{"formula": "intermetallic Ni2NbAl", "sg": "Fm-3m", "case": "(111) surface, half a layer of Al termination above Ni", "xc": "DFT-r2SCAN", "work function [eV]": 4.58}
{"formula": "MnSbS2Cl", "sg": "Pnma", "xc": "r2SCAN+rVV10", "volume [Å³ per atom]": 21.8}
{"formula": "yttrium indium oxide (Y3InO6)", "sg": "R-3", "case": "O self-interstitial", "xc": "DFT-HSE06", "transition level above valence band (+2/+1) [eV]": 0.31, "transition level below conduction band (+2/+1) [eV]": 4.89, "transition level above valence band (+1/0) [eV]": 0.53, "transition level below conduction band (+1/0) [eV]": 4.67, "transition level above valence band (0/-2) [eV]": 2.52, "transition level below conduction band (0/-2) [eV]": 2.68}
{"formula": "α-quartz SiO2", "sg": "P3221", "case": "Al on Si's site next to interstitial H", "xc": "DFT-r2SCAN", "remark": "Al_Si–H_i(-2) is lower with its parts further apart", "binding energy (positive if they attract) (Al_Si(-1) + H_i(-1) → Al_Si–H_i(-2)) [eV]": -1.06}